| Crystal | Symmetry | Case | Method | Remark | Result |
|---|---|---|---|---|---|
| Au1 N1 Nb3 | R-3m | Au-site Al, sublattice concentration 1/7 | PBEsol | - | density of states within about 0.4 eV of the Fermi level 0.771 states/eV per atom |
| Nb$_{8}$V | #139 | neutral Nb vacancy defect (8-fold site), 27-atom cell | HSEsol | - | density of states within about 0.4 eV of the Fermi level 1.107 states/eV per atom |
| Y3AlO | Pm-3m | Lu substituting for Y, 1 in 24 | BEEF-vdW | - | density of states within about 0.4 eV of the Fermi level 0.597 states/eV per atom |
| Mg$_{7}$CuSi$_{4}$ | #6 | far pair | mBEEF | - | density of states within about 0.4 eV of the Fermi level 0.249 states/eV per atom |
| Hf$_{2}$TaS$_{4}$Se$_{2}$ | #164 | S-site Bi (site 2 of 2), 1 in 16 | vdW-DF-C09 | - | density of states within about 0.4 eV of the Fermi level 0.319 states/eV per atom |
| TiNi5As | P4/mmm | neutral As-on-Ni antisite (10-fold site), 28-atom cell | HSE06 | - | density of states within about 0.4 eV of the Fermi level 0.382 states/eV per atom |
| Zr$_{3}$AuC | #63 | neutral H interstitial, 30-atom cell | SG4 | - | density of states within about 0.4 eV of the Fermi level 0.640 states/eV per atom |
| Ba$_{6}$PN$_{2}$ | #2 | neutral Ba vacancy defect (next to 2 N and 1 P), 36-atom cell | PBEsol | doubtful: it relaxed to a cell whose proportions differ from the given one's by over 8% | density of states within about 0.4 eV of the Fermi level 0.571 states/eV per atom |
| TiMo$_{5}$PtAl | #25 | - | OFR2 | doubtful: the average over energy may be far from the value at the Fermi level itself, and can even change the other way | density of states within about 0.4 eV of the Fermi level 0.954 states/eV per atom |
| Rb$_{2}$LiVBr$_{6}$ | #164 | - | LDA | - | density of states within about 0.4 eV of the Fermi level 0.398 states/eV per atom; spin polarisation near the Fermi level 100 %; largest spin moment on one atom 2.029 μB |
| YCo$_{2}$Zn$_{10}$ | #12 | - | SOGGA | - | density of states within about 0.4 eV of the Fermi level 0.511 states/eV per atom; spin polarisation near the Fermi level -20.96 %; largest spin moment on one atom 1.174 μB |
| L10 AuCu | - | Cu-site Co, 1 in 16 | HSE06 | - | density of states within about 0.4 eV of the Fermi level 0.247 states/eV per atom; net spin moment of the cell 2.297 μB; largest spin moment on one atom 2.534 μB |
| Sc12InAl3 | P4/mmm | Ge substituting for Al (site 2 of 2), 1 in 6 | HISS | - | density of states within about 0.4 eV of the Fermi level 1.103 states/eV per atom |
| Ti3Sn | Pm-3m | Rh substituting for Ti, 1 in 24 | r2SCAN | - | density of states within about 0.4 eV of the Fermi level 1.321 states/eV per atom |
| TaNi9Sb2 | P4/mmm | neutral Ni vacancy (site 3 of 4), 48-atom cell | N12 | - | density of states within about 0.4 eV of the Fermi level 0.630 states/eV per atom |
| MnPt$_{8}$ | #139 | neutral Mn antisite on the Pt site (next to 2 Mn and 10 Pt), 27-atom cell | r²SCAN+rVV10 | - | density of states within about 0.4 eV of the Fermi level 0.917 states/eV per atom; spin polarisation near the Fermi level 19.93 %; largest spin moment on one atom 4.143 μB |
| Ta$_{2}$W$_{2}$S$_{7}$Te | #156 | W-site Al (next to 3 S and 3 Te), 1 in 8 | r²SCAN+D3(BJ) | doubtful: the cells may differ in a second way, such as a distortion that only some of them made, so their differences needn't come from the stated change | density of states within about 0.4 eV of the Fermi level 0.399 states/eV per atom |
| NbRh | #10 | - | PBEsol | - | density of states within about 0.4 eV of the Fermi level 0.954 states/eV per atom |
| Fe5Si3 | P63/mcm | Co substituting for Si, 1 in 12 | HSE06 | doubtful: the cells may differ in a second way, such as a distortion that only some of them made, so their differences needn't come from the stated change | density of states within about 0.4 eV of the Fermi level 0.239 states/eV per atom; spin polarisation near the Fermi level -30.66 %; largest spin moment on one atom 3.129 μB |
| Hf$_{3}$Ti$_{2}$In$_{3}$ | #193 | neutral In vacancy defect, 32-atom cell | MS-PBEl | - | density of states within about 0.4 eV of the Fermi level 1.074 states/eV per atom |
| Hf$_{3}$Zr$_{7}$Ga$_{3}$Sb$_{3}$ | #189 | neutral Ga antisite on the Hf site, 32-atom cell | HSE06 | - | density of states within about 0.4 eV of the Fermi level 0.477 states/eV per atom |
| PdAg2GaF6 | P-1 | neutral He interstitial, 30-atom cell | r²SCAN+SOC | doubtful: the average over energy may be far from the value at the Fermi level itself, and can even change the other way | density of states within about 0.4 eV of the Fermi level 0.265 states/eV per atom |
| WPt$_{5}$ | #155 | neutral Pt antisite on the W site, 24-atom cell | HSE06 | - | density of states within about 0.4 eV of the Fermi level 0.688 states/eV per atom |
| cupric oxide | #131 | Cu-site Mn, 1 in 16 | r²SCAN+rVV10 | doubtful: the cells may be in different spin or electronic states, so their differences needn't come from the stated change | density of states within about 0.4 eV of the Fermi level 0.220 states/eV per atom |
| TiTa$_{6}$Nb$_{2}$ | #164 | Nb-site Mn, 1 in 8 | HISS | - | density of states within about 0.4 eV of the Fermi level 0.942 states/eV per atom |
| Ca$_{2}$IrO$_{4}$ | #65 | - | PBEsol | - | density of states within about 0.4 eV of the Fermi level 0.409 states/eV per atom |
| Ag4CuIn | P4/mmm | - | HISS | doubtful | density of states within about 0.4 eV of the Fermi level 0.249 states/eV per atom |
| Ru4Ir | P-6m2 | Co substituting for Ru (site 4 of 5), 12.5% Co | LDA | - | density of states within about 0.4 eV of the Fermi level 0.937 states/eV per atom; spin polarisation near the Fermi level -0.80 %; net spin moment of the cell 1.059 μB; largest spin moment on one atom 1.054 μB |
| ZrPd$_{14}$Au | #123 | neutral Zr antisite on the Pd site (site 5 of 5), 32-atom cell | HISS | - | density of states within about 0.4 eV of the Fermi level 0.406 states/eV per atom |
| S8 Ta2 V1 W1 | Pmm2 | neutral interstitial F atom, 24 atoms/cell | HSE06+D3(BJ) | - | density of states within about 0.4 eV of the Fermi level 0.153 states/eV per atom; spin polarisation near the Fermi level -23.10 %; net spin moment of the cell 1.008 μB; largest spin moment on one atom 1.034 μB |
| TiAgAl3 | R3m | neutral Ti-on-Al antisite (next to 9 Al and 3 Ti), 35-atom cell | r2SCAN | - | density of states within about 0.4 eV of the Fermi level 0.534 states/eV per atom |
| ordered Hf$_{0.5}$Ti$_{0.5}$Nb$_{3}$ | #65 | Nb-site vanadium (next to 2 Hf, 10 Nb and 2 Ti), 1 in 24 | PBEsol | - | density of states within about 0.4 eV of the Fermi level 1.504 states/eV per atom |